Q: What does r²SCAN ΔSCF on r²SCAN+rVV10 geometries give for an F atom (bonded to Hf of the surface) of intact adsorbed ClF3 on hydroxylated m-HfO2(-111) with terminal and bridging OH coverages of 2.3 and 2.3 nm⁻² (adsorbed at an areal density of 0.76/nm²) (remark: not checked against measurements; partly dissociated, with a bond stretched by over 18%; at best metastable, as a reacted form is lower)?
A: The initial-state part of the F 1s shift (relative to F bonded to Cl in gaseous ClF3, 1.71 Å from its heavy neighbour) is -0.92 eV.

Task: estimate the r²SCAN ΔSCF on r²SCAN+rVV10 geometries result for an F atom (bonded to Mo; F-Mo 1.83 Å; one of 3 alike) of intact adsorbed MoF6 on pristine (0001) facet of α-phase Al2O3 (adsorbed at an areal density of 0.73/nm²) (remark: not checked against measurements; partly dissociated, with a bond stretched by over 18%; at best metastable, as a reacted form is lower; a bond of the surface opens).
Answer: F 1s initial-state shift vs. Mo-bound F in MoF6(g) -1.15 eV

Task: estimate the r²SCAN ΔSCF on r²SCAN+rVV10 geometries result for an F atom (no bond to the surface; accepting an H bond from O) of reacted NF3 (split into FNO (with O from the slab, with no bond to the surface), F (on Ga and Zn) and F (on Ga)) on a-InGaZnO4 (6.9 OH/nm²) (adsorbed at an areal density of 0.86/nm²) (remark: not checked against measurements; one small patch, and a learned potential made the glass; the surface is metastable, as it has a lower form; other products may be lower).
Answer: F 1s initial-state shift vs. N-bound F in NF3(g) -3.14 eV

Q: What does r²SCAN ΔSCF on r²SCAN+rVV10 geometries give for an F atom (in F5Mo; bonded to Mo; F-Mo 1.81 Å; one of 2 alike) of reacted MoF6 (split into F5Mo (on O and Ti) and F (on Ti)) on bare TiO2 anatase (101) surface (adsorbed at an areal density of 0.86/nm²) (remark: not checked against measurements; other products may be lower)?
A: The F 1s initial-state shift vs. Mo-bound F in MoF6(g) is -0.33 eV.